1. IrSb2 (P21/c), Te on Sb's site, site 4e at 0.16 0.64 0.32: r2SCAN with HSE06 band edges (remark: further charges may be stable) emission width at 300 K (hole capture at charge -1) 0.23 eV